| compound | space group | case | theory | channel electron mobility in the transport direction [cm²/Vs] | Fröhlich scattering rate of electrons in the channel [per ps] |
|---|---|---|---|---|---|
| Ga2AsTe | P-3m1 | carriers: electrons, level: amset-hse06, length: 16, thickness: 5, oxide: 1, gates: 2, supply: 0.7, off: -8, permittivity: 10.5 | HSE | 550 | 12.6 |